{"compound": "TlZnRhI6", "space_group": "P312, #149", "method": "PBEsol", "conduction-band effective mass [mₑ]": 0.64}
{"compound": "Sn2PbSSeTe", "space_group": "I4mm, #107", "method": "r2SCAN", "remark": "doubtful: the gap is so narrow that the bands may be inverted", "conduction-band effective mass [mₑ]": 0.18}
{"compound": "Ba2AlVO6", "space_group": "Fm-3m, #225", "method": "PBEsol", "conduction-band effective mass [mₑ]": 1.24}
{"compound": "OsAsSb", "space_group": "Pmn21, #31", "method": "PBEsol", "conduction-band effective mass [mₑ]": 0.71}
{"compound": "RbMgAs3O6", "space_group": "R3, #146", "method": "r²SCAN+D3(BJ)-ATM", "conduction-band effective mass [mₑ]": 0.97}
{"compound": "FrCsPtH2", "space_group": "Cmcm, #63", "method": "r2SCAN", "conduction-band effective mass [mₑ]": 0.38}
{"compound": "Ca3ZnO4", "space_group": "Pm, #6", "method": "PBEsol", "conduction-band effective mass [mₑ]": 0.37}
{"compound": "FrK3Cl4", "space_group": "Cmmm", "method": "PBEsol", "conduction-band effective mass [mₑ]": 0.41}
{"compound": "Zn2F3I", "space_group": "Cm, #8", "method": "vdW-DF3-opt1", "conduction-band effective mass [mₑ]": 0.40}
{"compound": "LaTeF", "space_group": "P-6m2, #187", "method": "PBEsol", "conduction-band effective mass [mₑ]": 0.20}
{"compound": "KTlIn2Cl4", "space_group": "P2/m", "method": "TASK", "remark": "doubtful", "conduction-band effective mass [mₑ]": 0.44}
{"compound": "ordered In0.5Al1.5NP", "space_group": "P3m1, #156", "method": "HSE06", "conduction-band effective mass [mₑ]": 0.19}
{"compound": "ScInTe3", "space_group": "Cmc21, #36", "method": "HSE06+D3(BJ)", "conduction-band effective mass [mₑ]": 0.42}
{"compound": "BaTiP2O8", "space_group": "P-3m1, #164", "method": "r2SCAN", "remark": "doubtful", "conduction-band effective mass [mₑ]": 1.29}
{"compound": "Be2Zn3S2Te3", "space_group": "R3m, #160", "method": "PBEsol", "conduction-band effective mass [mₑ]": 0.20}
{"compound": "Sn3SeS5", "space_group": "R3, #146", "method": "SCAN+rVV10", "conduction-band effective mass [mₑ]": 0.41}
{"compound": "Sr2AgP", "space_group": "R-3m, #166", "method": "PBEsol", "conduction-band effective mass [mₑ]": 0.24}
{"compound": "PbGeO4", "space_group": "P-421m, #113", "method": "HISS", "conduction-band effective mass [mₑ]": 0.22}
{"compound": "Sn5PbS2Se2Te2", "space_group": "Amm2", "method": "PBEsol", "remark": "doubtful: the gap is so narrow that the bands may be inverted", "conduction-band effective mass [mₑ]": 0.16}
{"compound": "Ba2SrAl2MoO9", "space_group": "P-3m1, #164", "method": "r2SCAN", "conduction-band effective mass [mₑ]": 1.32}
{"compound": "SrLaPSe", "space_group": "R3m, #160", "method": "TASK", "conduction-band effective mass [mₑ]": 0.43}
{"compound": "ordered PbS0.5Se0.25Te0.25", "space_group": "I-42m, #121", "method": "r2SCAN", "conduction-band effective mass [mₑ]": 0.41}
{"compound": "Hf2S3Se", "space_group": "C2/m", "method": "r²SCAN+D3(BJ)", "remark": "doubtful", "conduction-band effective mass [mₑ]": 0.47}
{"compound": "CGa4Cl6O", "space_group": "R3m", "method": "rVV10", "conduction-band effective mass [mₑ]": 1.55}